First-principles data

Ir2VTi3 (space group P-3m1) / r²SCAN / absorption of a small sphere in water (400 to 700 nm) 9.7 μm²/μm³ / absorption of a small sphere in water (700 to 1350 nm) 3.1 μm²/μm³